Simulation summary

monoclinic hafnium oxide, erbium replacing hafnium (ErHf), defect charge -1, excluding free-carrier scattering, n_def = 1×10²⁰ cm⁻³, cell with a < b < c by r²SCAN + T-matrix and Boltzmann transport (remark: this method missed its lab check on dopants that give free carriers; the defect's scattering is probably a little low; the host's anharmonic force constants fit less well than usual) -> lattice thermal conductivity along the a axis at 300 K 12.8 W m-1 K-1, lattice contribution to the thermal conductivity along [010] at 300 K 14.2 W m-1 K-1, phonon thermal conductivity normal to the (001) plane at 300 K 10.9 W m-1 K-1
3C-silicon carbide, gold replacing carbon (AuC), [defect] = 1×10²⁰ cm⁻³, q = +1, ignoring scattering from mobile carriers by HSE06 (partly with r²SCAN force constants) + T-matrix and Boltzmann transport (remark: the same calculation in r2SCAN missed its lab check on dopants that give free carriers; the defect's scattering is probably a little low; rough, as its electronic state depends on the k-points; the force constants are rough) -> phonon thermal conductivity at 300 K with mean free paths limited to 20 nm by boundary scattering 28.7 W m-1 K-1, phonon thermal conductivity at 300 K with mean free paths limited to 100 nm by boundary scattering 59.2 W m-1 K-1, phonon thermal conductivity at 300 K with mean free paths limited to 1000 nm by boundary scattering 88.4 W m-1 K-1
gallium nitride, lanthanum replacing gallium (LaGa), +1 charge state with 1 unpaired spin, without phonon-carrier scattering, isotropic average by r²SCAN + T-matrix and Boltzmann transport (remark: this method missed its lab check on dopants that give free carriers; the defect's scattering is probably a little low; leaves out scattering by the defect's spin or reorientation; rough, as its electronic state depends on the k-points; sensitive to a small gap between the defect's levels) -> phonon thermal conductivity at 300 K and a defect density of 1 × 10¹⁷ cm⁻³ 238 W m-1 K-1, lattice thermal conductivity at 300 K for a defect concentration of 1 × 10¹⁸ cm⁻³ 222 W m-1 K-1, lattice thermal conductivity at 300 K for a defect concentration of 1 × 10¹⁹ cm⁻³ 164 W m-1 K-1, κL at 300 K with 1 × 10²⁰ defects/cm³ 67.9 W m-1 K-1
monoclinic gallium oxide, iridium replacing gallium (IrGa), neutral defects on octahedrally coordinated Ga sites at 1×10²⁰ cm⁻³, orientation-averaged by HSE06 (partly with r²SCAN force constants) + T-matrix and Boltzmann transport (remark: the same calculation in r2SCAN missed its lab check) -> lattice thermal conductivity κL at 300 K in the mass-only approximation for defect scattering 13.7 W m-1 K-1, lattice thermal conductivity at 300 K with defect scattering from force-constant changes only 15.6 W m-1 K-1
ZnInGaO4 [R3m], Ce on In's site, ordered model, charge +1, no free-carrier scattering, 1e20 defects/cm³, averaged over directions by HSE06 (partly with r²SCAN force constants) + T-matrix and Boltzmann transport (remark: the same calculation in r2SCAN missed its lab check on dopants that give free carriers; the defect's scattering is probably a little low; the real, disordered material conducts heat much less well) -> lattice thermal conductivity at 300 K with defect scattering from force-constant changes only 23.2 W m-1 K-1